Q: What does EAM (force field) give for Al4Ni3Co (Im-3m)?
A: The mixing enthalpy with respect to Pm-3m NiAl and Pm-3m CoAl is 22.36 meV per atom.